DFT results

Formula & Symmetry & experiment & Functional & Result \\
\hline
NaBaScMoO6 & F-43m & - & r2SCAN & mass density 5.07 g/cm^3; energy above the lowest-energy combination of other phases 72 meV per atom; atomization energy per atom 5.81 eV per atom \\
Al$_{4}$Pt$_{2}$Ir$_{4}$NbTa$_{5}$Sb$_{2}$ & Amm2 & - & r2SCAN & mass density 13.47 g/cm^3; energy above the lowest-energy combination of other phases 248 meV per atom; atomization energy per atom 6.35 eV per atom; Fermi-level density of states 0.32 per eV per atom \\
Ga$_{5}$In$_{3}$O$_{12}$ & Ia$\bar{3}$d & - & r2SCAN & mass density 6.62 g/cm^3; energy above the lowest-energy combination of other phases 44 meV per atom; atomization energy per atom 4.73 eV per atom \\
cubic HgCsCl$_{3}$ & Pm$\bar{3}$m & - & r²SCAN+rVV10 & mass density 4.96 g/cm^3; energy above the lowest-energy combination of other phases 7 meV per atom; atomization energy per atom 2.59 eV per atom; Fermi-level density of states 0.04 per eV per atom \\
Ga$_{2}$HgS$_{3}$Cl$_{2}$ & Amm2 & - & r²SCAN+rVV10 & mass density 4.50 g/cm^3; atomization energy per atom 3.18 eV per atom \\
HfW7 & Im-3m & - & r2SCAN & mass density 18.64 g/cm^3; energy above the lowest-energy combination of other phases 80 meV per atom; atomization energy per atom 7.75 eV per atom; Fermi-level density of states 0.33 per eV per atom \\
IrLa$_{2}$Si$_{3}$ & Fddd & - & r²SCAN+rVV10 & mass density 7.10 g/cm^3; energy above the lowest-energy combination of other phases 9 meV per atom; atomization energy per atom 6.07 eV per atom; Fermi-level density of states 0.33 per eV per atom \\
Sn$_{3}$PbTe$_{4}$ & Pm$\bar{3}$m & - & r²SCAN+rVV10 & mass density 6.88 g/cm^3; energy above the lowest-energy combination of other phases 5 meV per atom; atomization energy per atom 3.27 eV per atom \\
Ra3Mo2O9 & R-3c & - & r²SCAN+U & mass density 7.67 g/cm^3; energy above the lowest-energy combination of other phases -38 meV per atom \\
Bi$_{2}$TeS$_{2}$ & R3m & - & rev-vdW-DF2 & mass density 7.04 g/cm^3; energy above the lowest-energy combination of other phases 12 meV per atom \\
Sn$_{2}$Al$_{2}$CuAs$_{5}$ & C2 & - & r2SCAN & mass density 4.97 g/cm^3; energy above the lowest-energy combination of other phases 16 meV per atom; atomization energy per atom 3.48 eV per atom \\
erbium rhodium boride & Ccce, orthorhombic & - & r2SCAN & mass density 9.98 g/cm^3; energy above the lowest-energy combination of other phases 15 meV per atom; Fermi-level density of states 0.41 per eV per atom \\
Lu2Ti2N3 & R-3m & - & r2SCAN & mass density 8.97 g/cm^3; energy above the lowest-energy combination of other phases 127 meV per atom; atomization energy per atom 6.31 eV per atom; Fermi-level density of states 0.35 per eV per atom \\
MoFeO4Cl & P4/nmm, #129 & - & r²SCAN+U+rVV10 & mass density 3.69 g/cm^3; energy above the lowest-energy combination of other phases 11 meV per atom \\
Al$_{4}$C$_{2}$SeS & I$\bar{4}$ & - & r2SCAN & mass density 3.19 g/cm^3; energy above the lowest-energy combination of other phases 8 meV per atom; atomization energy per atom 5.02 eV per atom \\
Cu$_{3}$O$_{4}$ & C2/c & - & r²SCAN+U+rVV10 & mass density 5.69 g/cm^3; energy above the lowest-energy combination of other phases 158 meV per atom \\
orthorhombic-I ZrO$_{2}$ & - & ZrO2 (monoclinic, P21/c): density = 5.83 g/cm³ (theoretical (fully dense)); ZrO2 (phase not stated): cohesive energy = 7.7 eV per atom (heat of atomization, solid oxide) & r2SCAN & mass density 6.04 g/cm^3; energy above the lowest-energy combination of other phases 13 meV per atom; atomization energy per atom 7.52 eV per atom \\
SnGeO$_{3}$ & R$\bar{3}$ & - & PBEsol & mass density 5.32 g/cm^3; energy above the lowest-energy combination of other phases -20 meV per atom \\
Sn$_{5}$Al$_{3}$Ir$_{5}$Os$_{3}$Ta$_{8}$Mg$_{3}$ & R3m & - & r2SCAN & mass density 12.78 g/cm^3; atomization energy per atom 6.23 eV per atom \\
ScTlO$_{2}$ & R$\bar{3}$m & - & r²SCAN+rVV10 & mass density 7.68 g/cm^3; atomization energy per atom 5.60 eV per atom; Fermi-level density of states 0.159 per eV per atom \\
OsDy$_{3}$ & Pnma & - & r2SCAN & mass density 10.71 g/cm^3; Fermi-level density of states 0.60 per eV per atom \\
Re$_{3}$VZr$_{2}$ & R$\bar{3}$m & - & r2SCAN & mass density 12.80 g/cm^3; energy above the lowest-energy combination of other phases -26 meV per atom; atomization energy per atom 6.88 eV per atom; Fermi-level density of states 0.69 per eV per atom \\
Os$_{2}$Ba$_{6}$ON$_{6}$ & R$\bar{3}$ & - & r2SCAN & mass density 6.62 g/cm^3; energy above the lowest-energy combination of other phases -24 meV per atom; atomization energy per atom 4.99 eV per atom; Fermi-level density of states 0.26 per eV per atom \\
Na$_{2}$S·5H$_{2}$O & Cmcm & density = 1.58 g/cm³ (orthorhombic, 298 K) & r²SCAN+rVV10 & mass density 1.66 g/cm^3; energy above the lowest-energy combination of other phases -10 meV per atom; atomization energy per atom 3.52 eV per atom \\
Bi12Se19 & C2/m & - & r²SCAN+rVV10 & mass density 7.42 g/cm^3; energy above the lowest-energy combination of other phases 24 meV per atom; atomization energy per atom 3.04 eV per atom \\
Zr$_{3}$SiC$_{2}$N$_{2}$ & P6$_{3}$mc & - & r2SCAN & mass density 6.07 g/cm^3; atomization energy per atom 7.02 eV per atom; Fermi-level density of states 0.108 per eV per atom \\
Co2NbGa & Fm-3m & - & r2SCAN & mass density 8.96 g/cm^3; energy above the lowest-energy combination of other phases -117 meV per atom; atomization energy per atom 5.03 eV per atom; Fermi-level density of states 0.20 per eV per atom \\